Computed values

Formula; Symmetry; System; Functional; Remark; Result
alpha-quartz SiO2; -; S–Sn complex (S_O–Sn_Si), total magnetic moment 0 μB for q = 0 and 1 μB for q = -1; r2SCAN meta-GGA; "one vibration describes it poorly; such values missed their lab check"; "Huang Rhys factor (charge 0, from the geometry of charge -1) 78; effective phonon energy (charge 0, along the 0/-1 configuration coordinate) 19 meV; Huang Rhys factor (charge -1, from the geometry of charge 0) 57; effective phonon energy (charge -1, along the 0/-1 configuration coordinate) 24 meV; emission width at 0 K (hole capture at charge -1) 0.59 eV"
4H-SiC; P63mc; O–H complex (O_C–H_i), at the k site of the C sublattice, magnetization 1 μB (charge state 0) and 0 μB (charge state -1), metastable geometry in charge state 0; HSE06 hybrid DFT; "one vibration describes it poorly; from an extrapolated curve; such values missed their lab check"; Huang Rhys factor (charge -1, from the geometry of charge 0) 20
monoclinic HfO2; P21/c; Si on Hf's site next to Si on Hf's site, net spin 0 μB at charge -2 and 1 μB at charge -3, in a metastable form at charge -2; HISS; "a lower electronic state was found; one charge is never the lowest (negative U); the pair isn't bound at some charges; one vibration describes it poorly; such values missed their lab check"; "Huang Rhys factor (charge -2, from the geometry of charge -3) 56; effective phonon energy (charge -2, along the -2/-3 configuration coordinate) 43 meV; effective phonon energy (charge -3, along the -2/-3 configuration coordinate) 33 meV"